First-principles data

Calculations on L11 PtCu in R-3m (r2SCAN structure) with r2SCAN + spin-orbit coupling + Boltzmann transport with a constant mean free path (remark: the same calculation in r2SCAN missed its lab check; the mean Hall coefficient's sign depends on the scattering that is assumed; so anisotropic that a polycrystal's value can lie far from the mean) yield an ordinary weak-field Hall coefficient at 295 K (negative if electron-like) (field along a) of -0.534 ×10⁻¹⁰ m³/C, an ordinary weak-field Hall coefficient at 295 K (negative if electron-like) (field along c) of 0.642 ×10⁻¹⁰ m³/C and an ordinary weak-field Hall coefficient at 295 K (negative if electron-like) (averaged over directions) of -0.142 ×10⁻¹⁰ m³/C.
With LAK + Boltzmann transport with a constant mean free path, we obtain for LiYCu2P2 in P-3m1 (geometry optimized at the r²SCAN level) (remark: the same calculation in r2SCAN missed its lab check) an ordinary weak-field Hall coefficient at 295 K (negative if electron-like) (field along a) of -47.8 ×10⁻¹⁰ m³/C, an ordinary weak-field Hall coefficient at 295 K (negative if electron-like) (field along c) of 31.5 ×10⁻¹⁰ m³/C and an ordinary weak-field Hall coefficient at 295 K (negative if electron-like) (averaged over directions) of -21.4 ×10⁻¹⁰ m³/C.
With r2SCAN + Boltzmann transport with a constant relaxation time, we obtain for Ti6O in P-31c (geometry optimized at the r²SCAN level) (remark: this method missed its lab check on Hall coefficients for a constant mean free path) an ordinary weak-field Hall coefficient at 295 K (negative if electron-like) (field along a) of 3.58 ×10⁻¹⁰ m³/C, an ordinary weak-field Hall coefficient at 295 K (negative if electron-like) (field along c) of -5.72 ×10⁻¹⁰ m³/C and an ordinary weak-field Hall coefficient at 295 K (negative if electron-like) (averaged over directions) of 0.481 ×10⁻¹⁰ m³/C.
With PBEsol + Boltzmann transport with a constant relaxation time, we obtain for ZrPdGe in Pnma (r2SCAN-relaxed structure, b < a < c) (remark: the same calculation in r2SCAN missed its lab check on Hall coefficients for a constant mean free path; its Fermi surface is small, so slight doping could change this greatly) an ordinary weak-field Hall coefficient at 295 K (negative if electron-like) (field along a) of -215 ×10⁻¹⁰ m³/C, an ordinary weak-field Hall coefficient at 295 K (negative if electron-like) (field along b) of 73.3 ×10⁻¹⁰ m³/C, an ordinary weak-field Hall coefficient at 295 K (negative if electron-like) (field along c) of 56.1 ×10⁻¹⁰ m³/C and an ordinary weak-field Hall coefficient at 295 K (negative if electron-like) (averaged over directions) of -28.5 ×10⁻¹⁰ m³/C.